DFT results

We ran HSE06 on Cu₂MgSr [R3m] (remark: doubtful: it includes the strain energy of another functional's geometry) and found that its E_f is 0.0 eV/atom.
When Ga₅InP₅Sb [P3m1] is calculated with PBEsol (remark: without LO-TO splitting), the maximum zone-center phonon frequency (no LO-TO splitting) is 369 1/cm.
We ran PBEsol on Hf3Cu2 [I4/mmm] (at 4 GPa) and found that its DOS within ~0.2 eV of E_F is 0.703 states/eV per atom.
When Mo₂W₃Ta [Cmm2] is calculated with r²SCAN+SOC, the E_f is 0.0 eV/atom.